optB88-vdW//r2SCAN+rVV10 run on methylated a-SiO2 representing SiOCH, with surface densities of 2.8 nm⁻² for Si-CH3 and 1.4 nm⁻² for OH, RuO4 adsorbed on a full inhibitor layer of 1,3-dimethylimidazol-2-ylidene (bound by IMe + H* → C5H9N2*; 0.7 per nm²), 1.45 nm² cell (remark: not checked against measurements; one patch of a glass that a learned potential made; the slab may have a lower form) finished: molecular adsorption energy (negative if bound) = -0.53 eV
ωB97M-V//r2SCAN+rVV10 run on amorphous Al2O3 with 7.2 OH per 100 Å² of surface, Mo(CO)6 adsorbed on a full inhibitor layer of 1-octanethiol (bound by OctSH + OH* → C8H17S* + H2O; 4.5 per nm²), 1.11 nm² cell (remark: not checked against measurements; one patch of a glass that a learned potential made; the slab has a lower form) finished: molecular adsorption energy (negative if bound) = -0.52 eV
rev-vdW-DF2//r2SCAN+rVV10 run on clean (0001) facet of Ru, MoO2Cl2 adsorbed on a full inhibitor layer of butylphosphonic acid (bound by BuPO3H2 → PC4H10O3* + ½ H2; 5.7 per nm²), less one molecule per cell,, 1.57 nm² cell (remark: not checked against measurements; the reference layer relaxed to a lower form) finished: molecular adsorption energy (negative if bound) = -1.94 eV
r2SCAN+rVV10 run on clean (110) facet of W, MoOCl4 adsorbed on a full inhibitor layer of pyridine (bound by pyridine → C5H4N* + ½ H2; 4.7 per nm²), 1.48 nm² cell (remark: not checked against measurements; the adsorbed precursor is ionized, so this holds only at about one per cell) finished: molecular adsorption energy (negative if bound) = -2.57 eV
rev-vdW-DF2//r2SCAN+rVV10 run on amorphous HfO2 with 6.7 OH per nm², GeH4 adsorbed, 1.19 nm² cell (remark: not checked against measurements; one patch of a glass that a learned potential made) finished: molecular adsorption energy (negative if bound) = -0.32 eV
HSE06-D3(BJ)//r2SCAN+rVV10 run on amorphous Si3N4 with 4.3×10¹⁴ cm⁻² NH2 and 4.3×10¹⁴ cm⁻² NH, MoO2Cl2 adsorbed on a full inhibitor layer of methanesulfonic acid (bound by MeSO3H + NH2* → CH3SO3* + NH3; 3.4 per nm²), 1.16 nm² cell (remark: not checked against measurements; one patch of a glass that a learned potential made; the slab has a lower form) finished: molecular adsorption energy (negative if bound) = -0.89 eV
r2SCAN+rVV10 run on bare Cu(111), bis(ethylcyclopentadienyl)ruthenium adsorbed on a full inhibitor layer of pyrrole (bound by pyrrole → C4H4N* + ½ H2; 4.0 per nm²), 1.48 nm² cell (remark: not checked against measurements) finished: molecular adsorption energy (negative if bound) = -1.01 eV